Calculated properties

At the LDA level, monoclinic Ti₂V₃C₄ in C2/m, no. 12 shows a net magnetization of 0.00 μB per atom.
At the r2SCAN level, cubic Sc₁₁Ir₄ in Fm3̄m, no. 225 shows a net magnetization of 0.00 μB per atom.
At the r2SCAN+rVV10 level, orthorhombic Sr₄Ni in Cmcm, no. 63 shows a net magnetization of 0.00 μB per atom.
At the r2SCAN+rVV10 level, monoclinic Na₂SnSe₃ in Cc, no. 9 shows a net magnetization of 0.00 μB per atom.
According to r2SCAN, tetragonal Ru₄ZnP₂ in I4/mmm, no. 139 has a net magnetization of 0.00 μB per atom.
According to HSE06, monoclinic Sr₂SmBiO₆ in P2₁/c, no. 14 (remark: 4f moments left out) has a net magnetization of 0.00 μB per atom.
According to r2SCAN+rVV10, rhombohedral Gd₂SBr₂ in R3̄m, no. 166 has a net magnetization of 0.00 μB per atom.
According to r2SCAN, orthorhombic Ni₄GeP in Pnma, no. 62 has a net magnetization of 0.00 μB per atom.
At the HSE06 level, orthorhombic BaTa₆O₁₆ in Amm2, no. 38 shows a net magnetization of 0.00 μB per atom.
At the r2SCAN+U level, monoclinic Ca₇Ni₁₂TiO₃₂ in Cm, no. 8 (remark: the magnetic order is undecided) shows a net magnetization of 0.04 μB per atom.
At the HSE06 level, lanthanum dititanate pyrochlore shows a net magnetization of 0.00 μB per atom.
According to r2SCAN, trigonal Y₆In₂O in P3̄m1, no. 164 has a net magnetization of 0.38 μB per atom.
At the r2SCAN level, monoclinic Pt₃SnBi₅ in P2/m, no. 10 shows a net magnetization of 0.00 μB per atom.
At the HSEsol level, type-I clathrate Ge₁₉Sb₄I₄ shows a net magnetization of 0.00 μB per atom.
According to r2SCAN+rVV10, triclinic P₄O₇S in P1̄, no. 2 has a net magnetization of 0.00 μB per atom.
According to optB86b-vdW, HgTe in P3221 has a net magnetization of 0.00 μB per atom.
According to LDA, tetragonal Zr₄CoCu in P4/mcc, no. 124 has a net magnetization of 0.00 μB per atom.
At the r2SCAN+rVV10 level, YZn2 in Fd-3m shows a net magnetization of 0.00 μB per atom.
According to r2SCAN, triclinic Zr₃Mn₂Ni₄ in P1̄, no. 2 has a net magnetization of 0.58 μB per atom.
According to r2SCAN, monoclinic Ba₆Si₂O in P2₁/c, no. 14 has a net magnetization of 0.00 μB per atom.
At the r2SCAN level, hexagonal ErNiP in P6₃/mmc, no. 194 (remark: 4f moments left out) shows a net magnetization of 0.00 μB per atom.
At the HSE06 level, monoclinic Ba₃Bi₂(PO₄)₄ in C2/c, no. 15 shows a net magnetization of 0.00 μB per atom.
According to r2SCAN, cubic NbMnCo₄ in F4̄3m, no. 216 has a net magnetization of 1.55 μB per atom.
According to r2SCAN, cubic Al₃SeS₃ in I4̄3m, no. 217 has a net magnetization of 0.00 μB per atom.